Computed values

## Na₄K₂Cs₂Te₃Se in Pm, monoclinic
LAK results
remark: doubtful: it includes the strain energy of another functional's geometry
energy of mixing from CsKNa2Te2 and CsKNa2Se2 in the P21/m structure: 13.13 meV/atom

## Cs2K2Na4TeSe3 in Pm
r2SCAN results
energy of mixing from CsKNa2Te2 and CsKNa2Se2 in the P21/m structure: 11.83 meV/atom